DFT results

At the r2SCAN, quasi-harmonic to first order level, LuCuO2 (space group R-3m) shows a r²SCAN orientation-averaged coefficient of linear thermal expansion at 300 K of 2.0 ppm/K, an average linear thermal expansion coefficient from 300 to 1000 K calculated with r2SCAN of 3.1 ppm/K, a r2SCAN-calculated mean Grüneisen constant at 300 K of 0.33, a r2SCAN thermal pressure coefficient at 300 K of 0.77 MPa/K, an axial thermal expansivity along a at T = 300 K from r²SCAN of 3.6 ppm/K and an αb (300 K, r2SCAN) of 3.6 ppm/K.
At the r²SCAN level, MgAl2SiN4 (space group Pmn21) (temperature: 300) shows a largest eigenvalue of κ_lat (r2SCAN, phonon BTE, T = 300 K) of 105.92 W/(m·K), an isotropic average of the lattice thermal conductivity tensor at 300 K without isotopic disorder (phonon Boltzmann equation, r2SCAN meta-GGA) of 106.34 W/(m·K), a 4ph scattering rate Γ_4ph normalised by the total rate for heat-carrying modes at 300 K (BTE with r2SCAN force constants) of 2.0 %, a Λ at κ_cum/κL = 0.5 (r2SCAN phonon BTE, 300 K) of 264.3 nm, a lattice thermal conductivity along the a axis at 300 K from the Boltzmann transport equation with r2SCAN of 101.34 W/(m·K) and a phonon thermal conductivity along b at 300 K from r²SCAN Boltzmann transport calculations of 98.38 W/(m·K).
At the HSE level, Os2TaAl (space group Fm-3m) shows a calculated minimum direct energy gap of 0.91 eV, a crystal density of 16.62 g/cm^3 and a decomposition energy (negative if stable) of -241 meV/atom.
According to r²SCAN, a (103)-oriented Ge4Si5O18 surface (space group C2/c) has an ionization energy of 8.37 eV.
According to r²SCAN, a (112)-oriented LiLaMg2 surface (space group P4/nmm) has a work function Φ of 3.20 eV.
At the r2SCAN+U level, MgCo(CO3)2 (space group R-3) shows an incompressibility of 125 GPa.
At the r²SCAN level, the (101) surface of Hg2Cd (space group Pnnm) shows a work function Φ of 3.98 eV.
According to HSE06 with spin-orbit coupling, Li3Ti4Pt4In3Sn (space group R3m) has a HSE06 direct–fundamental gap difference including SOC of 0.15 eV and a decrease in the HSE06 bandgap on including SOC of 0.05 eV.
At the r²SCAN level, RbAuSnTe3 (space group Ibam) shows a volume per atom of 38.8 Å^3/atom.
According to r2SCAN+rVV10, W7MoSe16 (space group P-6m2) has a crystal density of 8.86 g/cm^3, a decomposition energy (negative if stable) of 0 meV/atom and a cohesive energy of 5.13 eV atom⁻¹.
According to strained cells' levels (r2SCAN, without spin-orbit coupling), Cs2KBi (space group P63/mmc) (temperature: 600, bands: hse06, carriers: holes, doping: 19) has a hole deformation potential of 1.0 eV.
According to r2SCAN+rVV10, HgGa2 (space group P-3m1) has a formation energy from the elements of 0.11 eV atom⁻¹.